Crystal & Symmetry & Theory & Result \\
\hline
Rb$_{2}$UO$_{2}$Cl$_{4}$ & C2/m & r2SCAN+rVV10 & volume 26 Å³/atom \\
TaNbFe$_{4}$ & F$\bar{4}$3m & DFT-r2SCAN & formation energy 0.0 eV/atom \\
TlNpI6 & C2/m & r2SCAN+rVV10 & nearest neighbours (Np–I) 2.92 Å; nearest neighbours (Tl–I) 3.34 Å \\
ZrMn$_{2}$Al$_{5}$ & I4/mmm & DFT-r2SCAN & absorption of a small sphere in water (400 to 700 nm) 12 μm²/μm³; absorption of a small sphere in water (700 to 1350 nm) 4.3 μm²/μm³ \\
Mg4RhPt2Au & R-3m & DFT-r2SCAN & unscreened plasma energy of free electrons 6.47 eV; least unscreened plasma energy over polarisations 6.34 eV; lowest plasmon 15.10 eV; plasmonic quality −ε1/ε2 at 633 nm 0.62; sunlight absorbed by an opaque piece 28 %; daylight through a 10 nm film 27 % \\
W$_{6}$AlSi & Pm$\bar{3}$ & DFT-r2SCAN & bulk modulus 283 GPa \\
Rh$_{5}$PtGa$_{4}$ & P4/mmm & DFT-r2SCAN & magnetisation 0.051 T; spin polarisation at Fermi level -27 % \\
Lu(TeO$_{3}$)F & P2$_{1}$/m & r2SCAN shifted to the HSE06 gap & refractive index at long wavelengths 1.80; electronic permittivity 3.25; refractive index at 589 nm 1.84; birefringence at long wavelengths 0.177; birefringence at 589 nm 0.194; Abbe number 34 \\
ZrPdPt & Cmcm & DFT-r2SCAN & formation energy -1.0 eV/atom \\
Pd7Bi2Se2 & C2/m & DFT-r2SCAN & colour CIELAB (L*) 78; colour CIELAB (a*) 0.00; colour CIELAB (b*) 2; colour CIELAB (C*) 2 \\
NiCu2Zn & P4/mmm & DFT-r2SCAN & formation energy -0.1 eV/atom \\
Fe2NbGe & Fm-3m & DFT-r2SCAN & wavelength (dip in reflectance) 520 nm; reflectance (dip in reflectance) 47 % \\
Pu$_{2}$Ir$_{3}$Zn & R$\bar{3}$m & DFT-r2SCAN & electrons per atom (filled shells, Zn 3d) 9.9; band centre from the Fermi level (filled shells, Zn 3d) -7.33 eV \\
Cs$_{5}$Hg$_{19}$ & I4/m & DFT-r2SCAN & absorption of a small sphere in water (400 to 700 nm) 16 μm²/μm³; absorption of a small sphere in water (700 to 1350 nm) 9.4 μm²/μm³ \\
BaHfSe3 & C2221 & r2SCAN+rVV10 & theoretical band gap with spin-orbit coupling 0.00 eV \\
HfPd$_{6}$Sb & P4/mmm & DFT-r2SCAN & shear modulus 64.2 GPa; Young's modulus 172 GPa; Poisson ratio 0.34; density 12.2 g/cm³; hydrostatic bulk modulus 175 GPa; universal anisotropy index 0.43 \\